{"formula": "Ca2Cu", "sg": "Pnma, orthorhombic", "case": "+1.2% uniaxial strain along [100]", "xc": "PBEsol", "a-axis lattice constant [Å]": 6.018, "b lattice parameter [Å]": 4.093, "unit-cell edge length c [Å]": 14.20, "density [g/cm3]": 2.729, "average nearest-neighbor distance ⟨d_NN⟩ [Å]": 2.794, "shortest bond length from Ca to its first coordination sphere [Å]": 2.940}
{"formula": "MnC2O6", "sg": "P21/c, monoclinic", "case": "-2.4% biaxial strain in the (001) plane", "xc": "r²SCAN+D3(BJ)", "a-axis lattice constant [Å]": 4.593, "b lattice parameter [Å]": 6.552, "unit-cell edge length c [Å]": 7.852, "density [g/cm3]": 2.490, "average nearest-neighbor distance ⟨d_NN⟩ [Å]": 1.351, "shortest bond length from O to its first coordination sphere [Å]": 1.266}
{"formula": "zincblende ZnO", "case": "+2% biaxial strain in the (111) plane", "xc": "PBE", "a-axis lattice constant [Å]": 4.656, "density [g/cm3]": 5.358, "average nearest-neighbor distance ⟨d_NN⟩ [Å]": 2.008, "shortest bond length from O to its first coordination sphere [Å]": 2.008, "longest O bond length in the first coordination shell [Å]": 2.019, "perpendicular strain ε_⊥ along the (111) normal [%]": -1.596, "experiment": "unstrained ZnO (zinc-blende, F-43m): a = 4.47 Å; unstrained ZnO (zincite, P63mc): density = 5.675 g/cm³ (298 K, theoretical, from X-ray diffraction)"}
{"formula": "Mn2InO4", "sg": "Fd-3m, cubic", "xc": "PBE+U", "a-axis lattice constant [Å]": 8.918}